r2SCAN-D4//PBE0-D3(BJ) gives the gas-phase reaction SnMe(NMe2)3 → SnMe(NMe2)2 + NMe2 (remark: not checked against measurements) a bond strength as the dissociation enthalpy at T = 298 K of 202.7 kJ/mol.

ωB97M-V//PBE0-D3(BJ) predicts that the gas-phase reaction SiCl3(hfac) → SiCl3 + hfac (hfac: hexafluoroacetylacetonato) (remark: not checked against measurements) has a bond strength as the dissociation enthalpy at T = 298 K of 415.8 kJ/mol, a reaction Gibbs energy, ΔrG, at T = 298 K and p = 1 bar of 354 kJ/mol, a reaction Gibbs energy, ΔrG, at T = 500 K and p = 1 bar of 310 kJ/mol and a reaction Gibbs energy, ΔrG, at T = 700 K and p = 1 bar of 266 kJ/mol.

r2SCAN-D4//PBE0-D3(BJ) gives the gas-phase reaction SnF4(OMe2) → SnF4 + Me2O (remark: not checked against measurements) a bond strength as the dissociation enthalpy at T = 298 K of 89.5 kJ/mol.

CCSD(T)//PBE0-D3(BJ) predicts that the gas-phase reaction RuI → Ru + I (remark: not checked against measurements; spin-orbit coupling is treated only roughly; the program warned about an electronic state) has a bond strength as the dissociation enthalpy at T = 298 K of 248.7 kJ/mol.